First-principles data

[MACE-MPA-0 (machine-learned potential)] Rh₂Cr in Cmcm: formation energy per atom = -0.08 eV atom⁻¹
[PET-MAD-S 1.6 (machine-learned potential)] Al₃GaInY₂N₇ in Cm: formation energy per atom = -1.17 eV atom⁻¹
[MACE-MPA-0 (machine-learned potential)] SiGe in P21: formation energy per atom = 0.21 eV atom⁻¹
[SevenNet-l3i5 (machine-learned potential)] PtRu₆ in R3̄m: formation energy per atom = 0.09 eV atom⁻¹
[rVV10] PtSn₂S₃Se₃ in P3m1: formation energy per atom = -0.38 eV atom⁻¹
[PBEsol] Pb10Mg2Te5Se6S in I4mm: formation energy per atom = -0.51 eV atom⁻¹
[PET-OMat-S (machine-learned potential)] Hf4Ta3MoNb4 in I4mm: formation energy per atom = 0.06 eV atom⁻¹
[r²SCAN+D3(BJ)] VSnS4 in C2/m, sheet, 1 layer (remark: doubtful: it includes the strain energy of another functional's geometry): formation energy per atom = -0.64 eV atom⁻¹